First-principles data

TiB2 in P6/mmm, No. 191, Y impurity, element-rich limits at μ_i = μ_i(pure element) or where a vacancy formation energy reaches zero, other compounds neglected by r2SCAN (remark: this method missed its lab check; may not be converged with the cell's size; this route is in doubt) → equilibrium activation energy of diffusion by Ti vacancies, from its most stable site (Ti-rich) 11.13 eV, equilibrium activation energy of diffusion by Ti vacancies, from its most stable site (B-rich) 7.77 eV
RuTi in Pm-3m, No. 221, Os impurity, element-rich limits at μ_i = μ_i(pure element) or where a vacancy formation energy reaches zero, other compounds neglected by RPBE on r2SCAN geometries (remark: the same calculation in r2SCAN missed its lab check; may not be converged with the cell's size; this route is in doubt) → equilibrium activation energy of diffusion by Ti vacancies, from its most stable site (Ru-rich) 5.65 eV, equilibrium activation energy of diffusion by Ti vacancies, from its most stable site (Ti-rich) 10.09 eV
Ti2N in P4_2/mnm, No. 136, Hf impurity, element-rich limits at μ_i = μ_i(pure element) or where a vacancy formation energy reaches zero, other compounds neglected by PBEsol on r2SCAN geometries (remark: the same calculation in r2SCAN missed its lab check) → equilibrium activation energy of diffusion by Ti vacancies, from its most stable site (Ti-rich) 6.33 eV, equilibrium activation energy of diffusion by Ti vacancies, from its most stable site (N-rich) 4.12 eV
TiSi2 in Cmcm, No. 63, Ir impurity, element-rich limits at μ_i = μ_i(pure element) or where a vacancy formation energy reaches zero, other compounds neglected by PBEsol on r2SCAN geometries (remark: the same calculation in r2SCAN missed its lab check) → equilibrium activation energy of diffusion by Ti vacancies, from its most stable site (Ti-rich) 10.81 eV, equilibrium activation energy of diffusion by Si vacancies, from its most stable site (Ti-rich) 1.52 eV, equilibrium activation energy of diffusion by Ti vacancies, from its most stable site (Si-rich) 5.77 eV, equilibrium activation energy of diffusion by Si vacancies, from its most stable site (Si-rich) 2.53 eV